PBEsol ΔSCF on r2SCAN+rVV10 geometries gives a surface N atom (bonded to 2 H and 2 Si; donating 2 H bonds to O; 1.3 Å below the adsorbate-free surface's top heavy atom) beside intact adsorbed AlCl3 on β-Si3N4(0001) termination carrying 6.0 OH + 6.0 NH per nm² (coverage 0.67 per nm²) (remark: its lab check passed, but had no case like this; the surface is metastable, as it has a lower form; a bond of the surface opens) a core-level N 1s binding energy (from the vacuum level of the adsorbate-free surface, calibrated to one measured line) of 405.50 eV and a core-level N 1s binding-energy shift (relative to the substrate's own line) of 2.59 eV.